First-principles data

- C20H18CdN8O10 (P-1, No. 2): r2SCAN+rVV10 nearest neighbours (O–H) 0.97 Å, nearest neighbours (N–H) 1.03 Å, nearest neighbours (C–H) 1.09 Å, nearest neighbours (C–N) 1.16 Å, nearest neighbours (C–O) 1.21 Å, nearest neighbours (C–C) 1.39 Å
- Ca2Pd3PtSi4 (P-4m2): r2SCAN nearest neighbours (Pd–Si) 2.44 Å, nearest neighbours (Pt–Si) 2.45 Å, nearest neighbours (Ca–Pd) 3.17 Å
- Y2Ni3Al9 (Cmcm, No. 63): r2SCAN nearest neighbours (Ni–Al) 2.48 Å, nearest neighbours (Y–Al) 2.96 Å
- LaAuAs2 (P4/nmm, No. 129): r2SCAN nearest neighbours (Au–As) 2.75 Å, nearest neighbours (As–As) 2.92 Å, nearest neighbours (La–As) 3.09 Å
- La8C3NCl4 (R-3m, No. 166): r2SCAN nearest neighbours (La–N) 2.60 Å, nearest neighbours (La–C) 2.63 Å, nearest neighbours (La–Cl) 3.14 Å
- Rb3SbSe3 (P213): r2SCAN+rVV10 nearest neighbours (Sb–Se) 2.58 Å, nearest neighbours (Rb–Se) 3.37 Å
- K3NdPm2Te6 (C2/m): r2SCAN+rVV10 nearest neighbours (Pm–Te) 3.17 Å, nearest neighbours (Nd–Te) 3.18 Å, nearest neighbours (K–Te) 3.48 Å
- C3H5NO2SZn (P212121, No. 19): r2SCAN+rVV10 nearest neighbours (N–H) 1.02 Å, nearest neighbours (H–C) 1.09 Å, nearest neighbours (C–O) 1.24 Å, nearest neighbours (C–S) 1.83 Å, nearest neighbours (Zn–O) 1.99 Å
- Y2Pt3GaSn4 (P-4m2): r2SCAN nearest neighbours (Pt–Sn) 2.56 Å, nearest neighbours (Ga–Sn) 2.70 Å, nearest neighbours (Y–Sn) 3.28 Å
- AgAl7 (P-1, No. 2): r2SCAN nearest neighbours (Al–Al) 2.78 Å, nearest neighbours (Ag–Al) 2.82 Å
- LaIrSn2 (Cmcm, No. 63): r2SCAN nearest neighbours (Ir–Sn) 2.76 Å, nearest neighbours (La–Ir) 3.09 Å
- BiCm3O7 (Cmcm, No. 63): r2SCAN nearest neighbours (Bi–O) 2.10 Å, nearest neighbours (Cm–O) 2.29 Å